Simulation summary

| Crystal | System | Theory | Largest Cl-Sn-Cl angle [degrees] |
|---|---|---|---|
| gaseous SnPhCl3⁻ | doublet, anion of: trichloro(phenyl)tin | ωB97X-D3(BJ) | 155 |
| gaseous Sn(CH2SiMe3)Cl3⁻ | doublet, anion of: trichloro(trimethylsilylmethyl)tin | ωB97X-D3(BJ) | 159 |